ZnMgTe2 (space group #115), light: 520, lifetime: 1, gap: G0W0, bands: semilocal / AMSET (on r2SCAN's bands) / electron mobility μn in the solar cell: 308.0 cm²/(V s) / hole mobility in the cell: 35.9 cm²/(V s)
monoclinic germanium monoarsenide (space group #12) / AMSET (on r2SCAN's bands) / electron mobility μn in the solar cell: 2524.5 cm²/(V s) / hole mobility in the cell: 490.3 cm²/(V s)
chalcopyrite magnesium silicon arsenide, light: lamp, lifetime: 1, gap: HSE06, bands: semilocal / AMSET (on r2SCAN's bands) / electron mobility μn in the solar cell: 383.5 cm²/(V s) / hole mobility in the cell: 305.0 cm²/(V s)
Zn2MgSe3 (space group #9) / AMSET (on r2SCAN's bands) / electron mobility μn in the solar cell: 290.6 cm²/(V s) / hole mobility in the cell: 25.7 cm²/(V s)
diantimony trisulfide (space group #62), light: 638, lifetime: 1, gap: HSE06, bands: semilocal / AMSET (on r2SCAN's bands) / electron mobility μn in the solar cell: 24.1 cm²/(V s) / hole mobility in the cell: 29.9 cm²/(V s)
Zn2CdTeSe2 (space group #9), light: lamp, lifetime: 1, gap: HSE06, bands: semilocal / AMSET (on r2SCAN's bands) / electron mobility μn in the solar cell: 534.6 cm²/(V s) / hole mobility in the cell: 42.7 cm²/(V s)
BiBa4SbTe (space group #24), light: sun, lifetime: 1, gap: HSE06, bands: semilocal / AMSET (on r2SCAN's bands) / electron mobility μn in the solar cell: 19.6 cm²/(V s) / hole mobility in the cell: 41.3 cm²/(V s)
CuGa3P2S2 (space group P-4m2), light: 638, lifetime: 1, gap: HSE06, bands: semilocal / AMSET (on r2SCAN's bands) / electron mobility μn in the solar cell: 745.9 cm²/(V s) / hole mobility in the cell: 64.3 cm²/(V s)
Ga5Cu3P2Se6 (space group #217), light: 638, lifetime: 1, gap: HSE06, bands: semilocal / AMSET (on r2SCAN's bands) / electron mobility μn in the solar cell: 725.1 cm²/(V s) / hole mobility in the cell: 83.1 cm²/(V s)
Pb5HfO8 (space group P2/m), light: 450, lifetime: 1, gap: HSE06, bands: semilocal / AMSET (on r2SCAN's bands) / electron mobility μn in the solar cell: 18.3 cm²/(V s) / hole mobility in the cell: 8.6 cm²/(V s)
BiSbS3 (space group #62) / AMSET (on r2SCAN's bands) / electron mobility μn in the solar cell: 47.5 cm²/(V s) / hole mobility in the cell: 6.6 cm²/(V s)
In3Al5As8 (space group P-4), light: lamp, lifetime: 1, gap: HSE06, bands: semilocal / AMSET (on r2SCAN's bands) / electron mobility μn in the solar cell: 1568.0 cm²/(V s) / hole mobility in the cell: 145.9 cm²/(V s)